K<sub>2</sub>Pt(SH)<sub>6</sub> in P-3, No. 147 was studied in r²SCAN+rVV10, where its potassium electric field gradient (V<sub>zz</sub>) equals 0.59 ×10²¹ V/m², its EFG asymmetry parameter η at the K site equals 0.00, its K quadrupolar coupling constant C<sub>Q</sub> (absolute value) equals 0.855 MHz, its highest K NQR frequency equals 0.427 MHz, its hydrogen electric field gradient (V<sub>zz</sub>) equals 2.04 ×10²¹ V/m² and its EFG asymmetry parameter η at the H site equals 0.10.

Ir<sub>5</sub>CuGa<sub>6</sub> in P2/m, No. 10 was studied in r²SCAN, where its copper electric field gradient (V<sub>zz</sub>) equals 4.40 ×10²¹ V/m², its EFG asymmetry parameter η at the Cu site equals 0.51, its Cu quadrupolar coupling constant C<sub>Q</sub> (absolute value) equals 23.4 MHz and its highest Cu NQR frequency equals 12.2 MHz.

Within r²SCAN, Dy<sub>2</sub>RhSi<sub>3</sub> in P6<sub>3</sub>/mmc, No. 194 is found to have a rhodium electric field gradient (V<sub>zz</sub>) of 10.7 ×10²¹ V/m², an EFG asymmetry parameter η at the Rh site of 0.00, a silicon electric field gradient (V<sub>zz</sub>) of -1.94 ×10²¹ V/m² and an EFG asymmetry parameter η at the Si site of 0.40.

Zn<sub>2</sub>NpI<sub>8</sub> in C2/m, No. 12 was studied in r²SCAN+rVV10, where its zinc electric field gradient (V<sub>zz</sub>) equals -4.46 ×10²¹ V/m², its EFG asymmetry parameter η at the Zn site equals 0.05, its Zn quadrupolar coupling constant C<sub>Q</sub> (absolute value) equals 13.1 MHz and its highest Zn NQR frequency equals 3.94 MHz.

FrCu<sub>2</sub>BrCl<sub>2</sub> in P2<sub>1</sub>/m, No. 11 was studied in r²SCAN+rVV10, where its bromine electric field gradient (V<sub>zz</sub>) equals -12.8 ×10²¹ V/m², its EFG asymmetry parameter η at the Br site equals 0.80, its Br quadrupolar coupling constant C<sub>Q</sub> (absolute value) equals 95.5 MHz and its highest Br NQR frequency equals 52.5 MHz.

Within r²SCAN, CaYMg<sub>6</sub> in Amm2, No. 38 is found to have a calcium electric field gradient (V<sub>zz</sub>) of -0.64 ×10²¹ V/m², an EFG asymmetry parameter η at the Ca site of 0.90, a Ca quadrupolar coupling constant C<sub>Q</sub> (absolute value) of 0.633 MHz, a highest Ca NQR frequency of 0.124 MHz, an yttrium electric field gradient (V<sub>zz</sub>) of 4.19 ×10²¹ V/m² and an EFG asymmetry parameter η at the Y site of 0.24.

Ba<sub>2</sub>Rh<sub>2</sub>Sn in C2/c, No. 15 was studied in r²SCAN, where its barium electric field gradient (V<sub>zz</sub>) equals -13.4 ×10²¹ V/m², its EFG asymmetry parameter η at the Ba site equals 0.88, its Ba quadrupolar coupling constant C<sub>Q</sub> (absolute value) equals 76.4 MHz, its highest Ba NQR frequency equals 42.8 MHz, its rhodium electric field gradient (V<sub>zz</sub>) equals -3.44 ×10²¹ V/m² and its EFG asymmetry parameter η at the Rh site equals 0.71.

calcium manganite in I4/mmm, No. 139 was studied in r²SCAN+U, where its manganese electric field gradient (V<sub>zz</sub>) equals -0.50 ×10²¹ V/m², its EFG asymmetry parameter η at the Mn site equals 0.32, its Mn quadrupolar coupling constant C<sub>Q</sub> (absolute value) equals 4.03 MHz and its highest Mn NQR frequency equals 1.18 MHz.

YZrFe<sub>4</sub> in F-43m, No. 216 was studied in r²SCAN, where its yttrium electric field gradient (V<sub>zz</sub>) equals 0.00 ×10²¹ V/m², its zirconium electric field gradient (V<sub>zz</sub>) equals 0.00 ×10²¹ V/m², its iron electric field gradient (V<sub>zz</sub>) equals -5.86 ×10²¹ V/m² and its EFG asymmetry parameter η at the Fe site equals 0.00.

CaNi5As3 in Cmcm was studied in r²SCAN, where its calcium electric field gradient (V<sub>zz</sub>) equals -0.20 ×10²¹ V/m², its EFG asymmetry parameter η at the Ca site equals 0.00, its Ca quadrupolar coupling constant C<sub>Q</sub> (absolute value) equals 0.194 MHz and its highest Ca NQR frequency equals 0.042 MHz.

Within r²SCAN, Y<sub>3</sub>Zr<sub>3</sub>CuTe<sub>2</sub> in P-62m, No. 189 is found to have a copper electric field gradient (V<sub>zz</sub>) of -2.78 ×10²¹ V/m², an EFG asymmetry parameter η at the Cu site of 0.00, a Cu quadrupolar coupling constant C<sub>Q</sub> (absolute value) of 14.8 MHz, a highest Cu NQR frequency of 7.39 MHz, a tellurium electric field gradient (V<sub>zz</sub>) of -8.77 ×10²¹ V/m² and an EFG asymmetry parameter η at the Te site of 0.00.

V<sub>16</sub>SiC<sub>4</sub> in C2/m, No. 12 was studied in r²SCAN, where its silicon electric field gradient (V<sub>zz</sub>) equals -1.26 ×10²¹ V/m², its EFG asymmetry parameter η at the Si site equals 0.25, its carbon electric field gradient (V<sub>zz</sub>) equals 1.00 ×10²¹ V/m² and its EFG asymmetry parameter η at the C site equals 0.49.

Within r²SCAN, Bi<sub>2</sub>MoO<sub>6</sub> in Cmce, No. 64 is found to have a bismuth electric field gradient (V<sub>zz</sub>) of -34.7 ×10²¹ V/m², an EFG asymmetry parameter η at the Bi site of 0.15, a Bi quadrupolar coupling constant C<sub>Q</sub> (absolute value) of 354 MHz, a highest Bi NQR frequency of 58.9 MHz, a molybdenum electric field gradient (V<sub>zz</sub>) of -14.6 ×10²¹ V/m² and an EFG asymmetry parameter η at the Mo site of 0.16.

AgHg<sub>3</sub>SbO<sub>6</sub> in R-3c, No. 167 was studied in r²SCAN, where its oxygen electric field gradient (V<sub>zz</sub>) equals 9.20 ×10²¹ V/m², its EFG asymmetry parameter η at the O site equals 0.95, its O quadrupolar coupling constant C<sub>Q</sub> (absolute value) equals 5.69 MHz and its highest O NQR frequency equals 1.52 MHz.

LiGa<sub>4</sub>I<sub>5</sub> in I4, No. 79 was studied in r²SCAN+rVV10, where its lithium electric field gradient (V<sub>zz</sub>) equals 0.034 ×10²¹ V/m², its EFG asymmetry parameter η at the Li site equals 0.00, its Li quadrupolar coupling constant C<sub>Q</sub> (absolute value) equals 0.033 MHz, its highest Li NQR frequency equals 0.017 MHz, its gallium electric field gradient (V<sub>zz</sub>) equals 0.44 ×10²¹ V/m² and its EFG asymmetry parameter η at the Ga site equals 0.23.

Within r²SCAN+rVV10, MgCdIn<sub>4</sub>Se<sub>8</sub> in R3m, No. 160 is found to have a magnesium electric field gradient (V<sub>zz</sub>) of -0.013 ×10²¹ V/m², an EFG asymmetry parameter η at the Mg site of 0.00, a Mg quadrupolar coupling constant C<sub>Q</sub> (absolute value) of 0.063 MHz, a highest Mg NQR frequency of 0.019 MHz, a cadmium electric field gradient (V<sub>zz</sub>) of 4.00 ×10²¹ V/m² and an EFG asymmetry parameter η at the Cd site of 0.00.

Within r²SCAN+rVV10, CsKGa2Cl8 in R-3 is found to have a cesium electric field gradient (V<sub>zz</sub>) of -3.93 ×10²¹ V/m², an EFG asymmetry parameter η at the Cs site of 0.00, a Cs quadrupolar coupling constant C<sub>Q</sub> (absolute value) of 0.326 MHz, a highest Cs NQR frequency of 0.070 MHz, a potassium electric field gradient (V<sub>zz</sub>) of -0.023 ×10²¹ V/m² and an EFG asymmetry parameter η at the K site of 0.00.

Ni<sub>3</sub>Te<sub>2</sub> in C2/m, No. 12 was studied in r²SCAN+rVV10, where its tellurium electric field gradient (V<sub>zz</sub>) equals -4.60 ×10²¹ V/m² and its EFG asymmetry parameter η at the Te site equals 0.17.

CoSi(BO3)2 in R-3 was studied in r²SCAN+U, where its boron electric field gradient (V<sub>zz</sub>) equals 2.91 ×10²¹ V/m², its EFG asymmetry parameter η at the B site equals 0.00, its B quadrupolar coupling constant C<sub>Q</sub> (absolute value) equals 2.86 MHz, its highest B NQR frequency equals 1.43 MHz, its oxygen electric field gradient (V<sub>zz</sub>) equals -8.83 ×10²¹ V/m² and its EFG asymmetry parameter η at the O site equals 0.71.

Sn3GeS6 in P21/m was studied in r²SCAN+rVV10, where its germanium electric field gradient (V<sub>zz</sub>) equals -8.27 ×10²¹ V/m², its EFG asymmetry parameter η at the Ge site equals 0.64, its Ge quadrupolar coupling constant C<sub>Q</sub> (absolute value) equals 39.2 MHz and its highest Ge NQR frequency equals 6.31 MHz.

SrGa in Cmcm was studied in r²SCAN, where its strontium electric field gradient (V<sub>zz</sub>) equals 0.28 ×10²¹ V/m², its EFG asymmetry parameter η at the Sr site equals 0.99, its Sr quadrupolar coupling constant C<sub>Q</sub> (absolute value) equals 2.05 MHz, its highest Sr NQR frequency equals 0.313 MHz, its gallium electric field gradient (V<sub>zz</sub>) equals -3.36 ×10²¹ V/m² and its EFG asymmetry parameter η at the Ga site equals 0.05.

Rb<sub>2</sub>AgCuCl<sub>6</sub> in I4/mmm, No. 139 was studied in r²SCAN+U+rVV10, where its rubidium electric field gradient (V<sub>zz</sub>) equals 0.34 ×10²¹ V/m², its EFG asymmetry parameter η at the Rb site equals 0.30, its Rb quadrupolar coupling constant C<sub>Q</sub> (absolute value) equals 1.09 MHz, its highest Rb NQR frequency equals 0.552 MHz, its silver electric field gradient (V<sub>zz</sub>) equals 3.06 ×10²¹ V/m² and its EFG asymmetry parameter η at the Ag site equals 0.09.

Within r²SCAN, CeFe3B2 in Cmmm is found to have a boron electric field gradient (V<sub>zz</sub>) of -0.19 ×10²¹ V/m², an EFG asymmetry parameter η at the B site of 0.05, a B quadrupolar coupling constant C<sub>Q</sub> (absolute value) of 0.190 MHz and a highest B NQR frequency of 0.095 MHz.

Within r²SCAN+rVV10, Na<sub>3</sub>Sc<sub>3</sub>TeSe<sub>8</sub> in R-3m, No. 166 is found to have a sodium electric field gradient (V<sub>zz</sub>) of -0.179 ×10²¹ V/m², an EFG asymmetry parameter η at the Na site of 0.42, a Na quadrupolar coupling constant C<sub>Q</sub> (absolute value) of 0.451 MHz, a highest Na NQR frequency of 0.232 MHz, a scandium electric field gradient (V<sub>zz</sub>) of 0.164 ×10²¹ V/m² and an EFG asymmetry parameter η at the Sc site of 0.50.